Simulation summary

C49 Si2Ti (space group Cmcm, orthorhombic), 600 K / r2SCAN (remark: metallic, and in good metals electrons carry most of the heat; by r2SCAN, their part is 43 W/(m K) at 300 K; the lattice part leaves out scattering by electrons, so may be too high) / phonon thermal conductivity along the a axis 21 W/m·K / b-axis lattice thermal conductivity 8.8 W/m·K / lattice thermal conductivity κl in the c direction 24 W/m·K